Crystal; Space group; Functional; Result
MgNa2KH5; #71; r²SCAN; "lattice constant a 3.821 Å; lattice parameter b 5.876 Å; lattice parameter c 11.14 Å; crystallographic density D_x 1.519 g/cm³; average nearest-neighbor distance 2.147 Å"
AgPt4Pd4; #139; BEEF-vdW; "density of states within about 0.4 eV of the Fermi energy 1.544 states/eV per atom; E_mix (ref. Pt8Ag and Pd8Ag, both I4/mmm) -16.21 meV/atom"